TaPd6Zn (space group P4/mmm), (111) surface by r²SCAN -> surface energy 1.92 J/m2
(0 1 1)-oriented AlMnY surface (space group Imma, orthorhombic) by r²SCAN -> surface energy 1.42 J/m2
(1 0 -1)-oriented Cu3La4Si surface (space group Pm, monoclinic) by r²SCAN -> surface energy 0.89 J/m2
(0 1 0)-oriented beta-O7V2Zn2 surface (space group C2/m, monoclinic) by r²SCAN -> surface energy 0.66 J/m2
(2 1 1)-oriented Ag2MgS4Si surface (space group I-4, tetragonal) by r²SCAN -> surface energy 0.52 J/m2
Mg3Al4Hf(HPO4)4(PO4)4·8H2O (space group P1), (111) surface by r²SCAN (remark: perhaps lowered by a distortion) -> surface energy 0.66 J/m2
(2 1 0)-oriented IrMoTi2 surface (space group Fm-3m, cubic) by DFT-LDA -> surface energy 3.17 J/m2
(1 0 0)-oriented SiTe surface (space group Pnma, orthorhombic) by r²SCAN+D4 -> surface energy 0.21 J/m2
(3 0 -1)-oriented Cu2Ga2Se3Te surface (space group C2, monoclinic) by r²SCAN+rVV10 -> surface energy 0.59 J/m2
BaPt2P3 (space group P21/c), (10-1) surface by r²SCAN (remark: may be polar) -> surface energy 1.06 J/m2
(1 1 1)-oriented Cu3Er3Sb4 surface (space group I-43d, cubic) by r²SCAN+rVV10 (remark: may be polar) -> surface energy 1.39 J/m2
(1 0 1)-oriented MgPtSr surface (space group Pnma, orthorhombic) by r²SCAN -> surface energy 0.69 J/m2
(1 1 2)-oriented Fe5Sn7 surface (space group I4mm, tetragonal) by r²SCAN -> surface energy 0.78 J/m2
Cu16GaB15Se32 (space group I-4), (102) surface by r²SCAN -> surface energy 0.37 J/m2
(1 1 0)-oriented AgGaO4Zn2 surface (space group I-42m, tetragonal) by r²SCAN -> surface energy 1.10 J/m2
(2 1 0)-oriented ordered Mg0.25Zn0.75Se surface (space group P-43m, cubic) by r²SCAN+rVV10 -> surface energy 0.73 J/m2
Ag4Bi2O5 (space group Pnna), (001) surface by r²SCAN -> surface energy 0.41 J/m2
(0 0 1)-oriented Ni2RhTi surface (space group P4/mmm, tetragonal) by r²SCAN -> surface energy 2.63 J/m2
(1 1 0)-oriented BaCdGeTe4 surface (space group Ama2, orthorhombic) by r²SCAN+rVV10 -> surface energy 0.37 J/m2
(1 1 -1)-oriented Hf3NZr surface (space group Cm, monoclinic) by r²SCAN+rVV10 -> surface energy 2.34 J/m2
Ti6ZnSb (space group Pm-3), (110) surface by GGA-PBEsol -> surface energy 2.02 J/m2
CaMg40Zn7N32 (space group Imm2), (010) surface by r²SCAN -> surface energy 1.14 J/m2
Li2PdBr4 (space group Cmce), (101) surface by r²SCAN+rVV10 -> surface energy 0.33 J/m2
(2 1 0)-oriented spinel CdFe2O4 surface by r²SCAN+U (remark: may be polar) -> surface energy 1.38 J/m2
Cu8Ge3 (space group C2/m), (113) surface by r²SCAN -> surface energy 0.83 J/m2
(1 0 -1)-oriented Bi5O12Ru2 surface (space group C2/m, monoclinic) by r²SCAN -> surface energy 0.36 J/m2
(0 1 1)-oriented Cu4La7O24Sn4Sr surface (space group Pm, monoclinic) by r²SCAN -> surface energy 1.12 J/m2
(0 0 1)-oriented AuNb surface (space group Cmme, orthorhombic) by r²SCAN -> surface energy 1.08 J/m2
(1 1 -3)-oriented Ca5N6Si2 surface (space group C2/m, monoclinic) by r²SCAN -> surface energy 1.17 J/m2
(1 1 0)-oriented Laves phase Bi2K surface by r²SCAN+rVV10 -> surface energy 0.39 J/m2
(1 1 -3)-oriented Hf14O32PdZr surface (space group P1, triclinic) by r²SCAN (remark: may be polar) -> surface energy 1.31 J/m2
BaSrLa8Si6O26 (space group P3), (01-12) surface by r²SCAN -> surface energy 1.05 J/m2